Computed values

compound; symmetry; case; functional; remark; result
Nb2ZrN3; No. 155; neutral Nb on the Zr site (Nb(Zr)), 48-atom cell, from the pure elements; GGA-PBEsol; -; formation energy 1.08 eV
ZrSeHI; R3m; sheet, 1 layer; rev-vdW-DF2; doubtful; electron affinity 2.90 eV
PtMnSe4; No. 12; -; r2SCAN+rVV10; not the ground state; "lattice parameter a 12.58 Å; unit-cell parameter b 3.668 Å; c lattice constant 6.322 Å"
ScY3La2Te6; No. 2; neutral La interstitial (La(i)), 36-atom cell; r2SCAN+D3(BJ); -; density of states within about 0.4 eV of the Fermi energy 0.663 states/eV per atom